DFT results

T2-Al2MgC2 (P-3m1, No. 164), under 8 GPa pressure
functional: PW91
effective mass of electrons: 0.36 mₑ

ZrSiC2 (P3m1), -1.2% uniaxial strain along [11-20]
functional: PW91
remark: doubtful
effective mass of electrons: 0.23 mₑ

AgNCO (R3m)
functional: GLLB-SC
effective mass of electrons: 0.72 mₑ

O3-ScNaO2, (0001) plane strained biaxially by +1%
functional: PW91
effective mass of electrons: 1.25 mₑ